DFT results

silicon nitride wet-etch step in which aqueous H3O⁺ breaks the Si-N bond of the model cluster Si(NH2)2(OH)-NH2 by acid hydrolysis, with 3 extra explicit water molecules and 1 M etchant, via an associative route by ωB97M-V/SMD//B3LYP-D4 (remark: this method missed its lab check; a structure keeps a stray imaginary mode) → electronic energy of intermediate 1 (adduct) referenced to the infinitely separated reactants -101.0 kJ mol⁻¹
H3PO4-mediated Si–O bond hydrolysis in Si(OSiH3)2Cl–OSiH3 (SiO2 cluster model) in water, with 3 extra explicit water molecules and 1 M etchant, via an associative route by ωB97M-V/SMD//B3LYP-D4 (remark: this method missed its lab check; a structure keeps a stray imaginary mode) → electronic energy of intermediate 1 (adduct) referenced to the infinitely separated reactants -30.0 kJ mol⁻¹